Simulation summary

compound & symmetry & case & method & remark & result \\
\hline
Al7BN8 & Cm & H on N's site, an ordered alloy, on the 2a site with 1 B + 3 Al neighbours at a mean 1.83 Å & r2SCAN with HSE06 band edges & the carriers may be the host's own; a charge may not be stable; the host's gap may be too narrow & (0/-) charge transition level above the VBM 4.64 eV; (0/-) charge transition level below the CBM 0.44 eV \\
the gas-phase dissociative electron attachment e⁻ + Re(OH)3 → Re(OH)2⁻ + OH & - & - & ωB97M-V//ωB97X-D3(BJ) & not checked against measurements & 0 K thermochemical limit for the reaction 3.09 eV \\
amorphous mixed oxide of indium, gallium and zinc in the atomic proportions 2:1:2 & - & Ga atom (bonded to 4 O; 3.71 Å from the defect) at interstitial H (charge -1; as a hydroxyl; nearest metals Zn at 2.3 Å, Ga at 2.5 Å, Ga at 2.5 Å, Zn at 2.6 Å and Zn at 2.8 Å) & r²SCAN & not checked against measurements; a learned potential made the glass; metals trap two of the electrons, and in HSE06 such forms are almost never as stable as charge +1; without the cell's charged background, about 0.2 eV higher per unit of positive charge; with the core hole its sign may differ & initial-state Ga 1s core-level shift (CLS) from the mean Ga binding energy in the defect-free film 0.12 eV; initial-state contribution to the Ga 1s binding energy shift, referenced to the same atom with no defect present -0.18 eV \\
Ru(0001) surface with a 1/4 ML p(2×2) oxygen adlayer in hcp hollow sites & - & C atom (bonded to 2 H and 2 C; one of 2 alike) of intact adsorbed BuSH, coverage 0.99 per nm² & r2SCAN on r2SCAN+rVV10 geometries & - & net Bader charge of the carbon atom in the ground state 0.08 e; range (max − min) of C 1s shifts over like atoms in the initial-state approximation 0.22 eV \\